Simulation summary

[r2SCAN] LaHf2F11 [Ibam]: rms displacement at 298 K (F, a) = 0.121 Å, rms displacement at 298 K (F, b) = 0.136 Å, rms displacement at 298 K (F, c) = 0.160 Å
[r2SCAN] ordered Ba₀.₅Sr₀.₅F [R3̄m]: rms displacement at 298 K (Ba, c) = 0.121 Å, rms displacement at 298 K (Ba, perpendicular to c) = 0.104 Å, rms displacement at 298 K (Sr, c) = 0.103 Å, rms displacement at 298 K (Sr, perpendicular to c) = 0.128 Å, rms displacement at 298 K (F, c) = 0.118 Å, rms displacement at 298 K (F, perpendicular to c) = 0.132 Å